First-principles data

At the PBEsol level, C1b MnAuSn shows a spin polarisation of the current towards the majority spin of 94 %.